Simulation summary

compound, space group, system, functional, remark, result
rutile TiO2:B (3 B_Ti + 1 B_i per 12 f.u.), -, "energetically most favorable arrangement found, stress-free (P1), referred to the ideal rutile cell with a ≤ b", PBEsol on r2SCAN+rVV10 geometries, this method missed its lab check; the rutile cell is partly reconstructed; the rutile cell can't hold a distortion that may lower it, "ε_∞,aa 5.86; high-frequency relative permittivity ε_∞ in the b direction 5.55; electronic (ion-clamped) permittivity along c 6.43"
tantalum carbide Ta2C, P-3m1, interstitial Pd, r2SCAN meta-GGA, not checked against measurements, solution energy of Pd relative to bulk Pd 5.88 eV